formula  case  functional  remark  result
Si(100)-2×1 with the dangling bond of every dimer atom saturated by one H  etch step (*Si)2(*SiH)SiF + HF(g) → (*Si)(*SiH)SiF2 + *SiH (HF breaking the Si-Si back bond; doped with P; P in place of a subsurface Si, two bonds from the site), 1.18 nm² cell  RPBE//r2SCAN+rVV10  not checked against measurements; a state is metallic, and so sensitive to the k-mesh  initial-state adsorption energy E_ad (negative for binding) -0.05 eV; product energy relative to the separated reactants at the best site found -0.36 eV
(110) MgF2 surface  ligand transfer F* + SiCl(CH3)3 → Cl* + SiF(CH3)3, which hands Cl to a top Mg atom (originally bonded to 5 F), 1.58 nm² cell  RPBE//r2SCAN+rVV10  not checked against measurements  binding energy of the reactant on the surface before reaction (negative if bound) 0.01 eV; E(adsorbed products) − E(separated reactants) 0.58 eV
(0001) LaF3 surface  ligand transfer F* + SiFCl3 → Cl* + SiF2Cl2, which hands Cl to a top La atom (originally bonded to 9 F), 1.33 nm² cell  RPBE//r2SCAN+rVV10  not checked against measurements; other bonds change too  binding energy of the reactant on the surface before reaction (negative if bound) 0.53 eV; ΔE_rxn (separated reactants → separated products) -0.41 eV; E(adsorbed products) − E(separated reactants) -0.05 eV; desorption energy of the gaseous reaction product -0.36 eV
otherwise clean (11-20)-oriented GaN surface  reaction NH3(g) + C2H5* → NH2* + C2H6(g) (exchange with a surface group; the molecule's H atom bonds to the surface group's C atom, and the rest of the molecule stays on the surface) at a surface Ga atom, a neighbouring N bears H, 1.14 nm² cell  ωB97M-V//r2SCAN+rVV10  not checked against measurements  pre-reaction adsorption energy, negative when bound -1.89 eV; ΔE_rxn from the separated reactants to the separated products 0.31 eV; energy of the separated products relative to the separated reactants, at the best site found -0.55 eV; reaction energy excluding product desorption (separated reactants to adsorbed products) -0.14 eV